DFT results

(101̄0) trigonal Hg₃Zn₂CdS₃Se₃ surface in #157, film thickness 6.2 Å | LDA (remark: doubtful: it includes the strain energy of another functional's geometry) | surface energy 0.47 J/m²
ilmenite-type ZnTiO3 in R-3, (0001) surface, 18.4 Å film | PBE+U | calculated band gap 3.46 eV; vs lab value: bulk ZnTiO3 (R-3): band gap = 3.06 eV
(001) monoclinic InGaO₃ surface in #12, film thickness 5.9 Å | PET-OMat-S (machine-learned potential) | surface energy 1.07 J/m²
monoclinic NbWS₃Se in #8, 2D slab, 1-layer slab | LDA (remark: doubtful) | work function 5.98 eV